DFT results

Task: estimate the DD-RSH-CAM result for an interstitial Cl atom in ordered AlSb$_{0.125}$As$_{0.875}$ [F-43m, No. 216] (ordered alloy).
Answer: shortest Cl–Al separation, defect charge +1 2.20 Å and shortest Cl–Al separation, defect charge -1 2.44 Å